Computed values

formula, symmetry, case, method, work function [eV]
InBi, -, "(100) slab, ~7 Å thick, outermost Bi replaced by As", PBEsol, 4.39
Ti2VMoN2(100) slab, "Imm2, #44", 6.0 Å thick layer, r2SCAN, 3.59